* Nb5In2(001) surface in C2/m, film thickness 14.7 Å: vdW-DF3-opt2 vacuum work function 4.10 eV
* Ba5Zn4Ga in P4/mmm: PBEsol bulk modulus B0 25 GPa
* Ag2ZnSiO4 in I-4, (100) surface, 12.4 Å film: HSE06 calculated energy band gap 2.16 eV
* SrCoSi in P4/nmm: SevenNet-0 (machine-learned potential) (remark: doubtful: it relaxed to a cell whose proportions differ from the given one's by over 8%) C44 17.88 GPa, VRH Poisson's ratio 0.270, aggregate compressional wave velocity VP 3.859 km/s, polycrystalline transverse sound velocity 2.166 km/s, elastic-constant Debye temperature TD 256.6 K
* MnCr2TaO8, (010) film, about 10 Å thick (on the ordered crystal's own axes), with S for the outermost O: HSE06 (remark: doubtful: the cells may differ in a second way, such as a distortion that only some of them made, so their differences needn't come from the stated change) net spin moment 0.83 μ_B/atom
* Sr8AuAs5 in I-4, neutral Au-on-As antisite (site 1 of 2), 28-atom cell: PBEsol (remark: doubtful: the moment doesn't fit the electron count, so bands are partly filled on this k-mesh) total magnetic moment per cell 0.789 μB, largest atomic spin magnetic moment 0.051 μB
* ordered Mg0.5Cd0.25Zn0.25Se(100) surface in I-42m, film thickness 11.8 Å: r2SCAN surface energy 1.14 J m⁻²
* LaYBi in P4/nmm: PET-MAD-S 1.6 (machine-learned potential) atomic volume 32.2 A^3/atom
* HfNi2Si2 in P4/nmm, neutral missing Hf atom, 40-atom supercell, elemental reference states: HSE06 (remark: doubtful: it includes the strain energy of another functional's geometry) energy of formation 4.40 eV
* Mg2PbS3(11-20) surface in P-3m1, film thickness 3.8 Å: PBEsol surface energy 0.41 J m⁻²
* Mg2HfGeO6 in R3: WC electron band mass 0.44 m0
* Ca3Ag2F8(100) surface in P2/m, film thickness 6.7 Å: LDA calculated energy band gap 1.98 eV